Computed values

α-quartz SiO₂(101̄0) surface with 7.6 vicinal Si-OH groups per nm², etch step (*O)2Si(OH)2 + H2O(g) → (*O)Si(OH)3 + *OH (H2O breaking the Si-O back bond; once the site has reacted with 1 H2O), cell area 1.31 nm² / r²SCAN+rVV10 / vacuum-aligned HOMO level of the starting slab -8.52 eV / vacuum-aligned LUMO level of the starting slab -2.19 eV / change in outward dipole moment per cell from the initial surface to the transition state 0.38 e Å
bare monoclinic HfO2(-111), one impact of a neutral 50 eV Kr atom, incident along the normal, on a line that passes 0.80 Å from O 1.2 Å below the top and 1.59 Å from Hf 1.2 Å below the top, slab at 0 K, depths below the host's highest atom, negative above it / r²SCAN molecular dynamics (remark: one trajectory, not a mean) / distance from the projectile to the nearest atom at 35.7 fs 1.82 angstrom / distance from the projectile to the nearest atom at 42.8 fs 1.97 angstrom / distance from the projectile to the nearest atom at 141.3 fs 2.32 angstrom / distance from the projectile to the nearest atom at 263.6 fs 2.56 angstrom / distance from the projectile to the nearest atom at 372.1 fs 3.09 angstrom / distance from the projectile to the nearest atom at 492.1 fs 4.12 angstrom